Computed values

With PBEsol, we obtain for intermetallic MnCoNi₆ (Pmm2, no. 25) a density of states within about 0.2 eV of the Fermi level of 1.195 states/eV per atom, a spin polarisation near the Fermi level of -55.03 % and a largest spin moment on one atom of 3.019 μB.
Calculations on the indium aluminum oxide InAlO₃ (Pm-3m, no. 221) with LDA (VWN) yield a density of states within about 0.2 eV of the Fermi level of 0.277 states/eV per atom.
Calculations on intermetallic Ag₄CuAl₅ (P-6m2, no. 187) (at 4.5 GPa) with PBEsol yield a density of states within about 0.2 eV of the Fermi level of 0.244 states/eV per atom.
With r2SCAN, we obtain for IrNi₃Ge₂Si₂ (Pm, no. 6) a density of states within about 0.2 eV of the Fermi level of 0.263 states/eV per atom.
With PBEsol, we obtain for the lithium indium gallium arsenide Li₄In₂GaAs (R-3m, no. 166) a density of states within about 0.2 eV of the Fermi level of 0.287 states/eV per atom.
With revPBE, we obtain for intermetallic TiTaMo₄ (P2/m, no. 10) (-0.75% biaxial strain in the (001) plane) a density of states within about 0.2 eV of the Fermi level of 0.801 states/eV per atom.
Calculations on MnFePdNi5 (P4/mmm) (+1.6% biaxial strain in the (100) plane, other dimensions held) with PBEsol yield a density of states within about 0.2 eV of the Fermi level of 0.711 states/eV per atom, a spin polarisation near the Fermi level of -41.50 %, a largest spin moment on one atom of 3.515 μB and a mean in-plane stress, positive in tension of 6.685 GPa.
With rVV10+SOC, we obtain for the gold indium gallium oxide Au₂InGaO₄ (C2/m, no. 12) (-3% uniaxial strain along [001]) a density of states within about 0.2 eV of the Fermi level of 0.138 states/eV per atom.
With r2SCAN, we obtain for the copper silver fluoride Cu₂AgF₃ (P-3m1, no. 164) (remark: doubtful) a density of states within about 0.2 eV of the Fermi level of 0.573 states/eV per atom and a spin polarisation near the Fermi level of -83.30 %.
Calculations on the scandium yttrium nitride Sc₂YN₃ (I4/mmm, no. 139) (on the lattice of Sc2InN3) with LDA yield a density of states within about 0.2 eV of the Fermi level of 0.037 states/eV per atom.
With BLYP, we obtain for intermetallic MgHfHg₆ (P-6m2, no. 187) a density of states within about 0.2 eV of the Fermi level of 0.500 states/eV per atom.
With PBEsol, we obtain for ordered Zr₀.₅Hf₀.₅N (P4/mmm, no. 123) a density of states within about 0.2 eV of the Fermi level of 0.305 states/eV per atom and a mean Fermi velocity of 10.18 10⁵ m/s.